First-principles data

orthorhombic Ba4PdZn3 in Pmm2 | DFT (r2SCAN) | electronic density of states near the Fermi level (within about 0.4 eV) 0.828 states/eV per atom